Simulation summary

Task: estimate the r2SCAN result for LiNbMoO6 (R3).
Answer: volumetric mass density 4.57 g/cm³ and cohesive energy Ec 5.85 eV/atom

Task: estimate the r2SCAN result for Sr5Hg7Ti12O36 (Immm).
Answer: volumetric mass density 7.16 g/cm³, energy above the lowest-energy combination of other phases 38 meV/atom and cohesive energy Ec 5.50 eV/atom

Q: What does r2SCAN give for ScMg2SbO6 (R3, #146)?
A: The volumetric mass density is 4.69 g/cm³, the energy above the lowest-energy combination of other phases is 16 meV/atom and the cohesive energy Ec is 5.44 eV/atom.

Task: estimate the r2SCAN result for TiNbMo2 (Fm-3m).
Answer: volumetric mass density 8.54 g/cm³, cohesive energy Ec 5.67 eV/atom and electronic density of states at the Fermi level N(EF) 1.13 per eV per atom

Q: What does r2SCAN+D4 give for Ga2BiTe2 (P-3m1, #164)?
A: The volumetric mass density is 6.17 g/cm³, the energy above the lowest-energy combination of other phases is 27 meV/atom and the electronic density of states at the Fermi level N(EF) is 0.05 per eV per atom.

Task: estimate the r2SCAN result for marcasite-type iron diphosphide.
Answer: volumetric mass density 5.19 g/cm³, energy above the lowest-energy combination of other phases -37 meV/atom and cohesive energy Ec 4.25 eV/atom
Experimentally, it has a density of 5.07 g/cm³ (X-ray).

Task: estimate the r2SCAN result for HfZrN2 (P63/mmc).
Answer: volumetric mass density 10.40 g/cm³, energy above the lowest-energy combination of other phases -42 meV/atom, cohesive energy Ec 7.38 eV/atom and electronic density of states at the Fermi level N(EF) 0.06 per eV per atom

Task: estimate the r2SCAN result for PdPbTe (P213, #198).
Answer: volumetric mass density 9.74 g/cm³, energy above the lowest-energy combination of other phases 46 meV/atom, cohesive energy Ec 3.45 eV/atom and electronic density of states at the Fermi level N(EF) 0.31 per eV per atom

Task: estimate the r2SCAN+rVV10 result for YTeSe (Immm).
Answer: volumetric mass density 5.93 g/cm³, energy above the lowest-energy combination of other phases 28 meV/atom, cohesive energy Ec 4.85 eV/atom and electronic density of states at the Fermi level N(EF) 0.17 per eV per atom

Task: estimate the r2SCAN+rVV10 result for Bi2LaO4I (P4/mmm, #123).
Answer: volumetric mass density 8.05 g/cm³ and cohesive energy Ec 4.88 eV/atom

Task: estimate the r2SCAN+rVV10 result for InBiTe3 (R-3m, #166).
Answer: volumetric mass density 7.06 g/cm³, energy above the lowest-energy combination of other phases 22 meV/atom and cohesive energy Ec 2.86 eV/atom

Q: What does r2SCAN+rVV10 give for Li6RbTe (P4/mmm, #123)?
A: The volumetric mass density is 1.72 g/cm³, the energy above the lowest-energy combination of other phases is 208 meV/atom, the cohesive energy Ec is 1.89 eV/atom and the electronic density of states at the Fermi level N(EF) is 0.29 per eV per atom.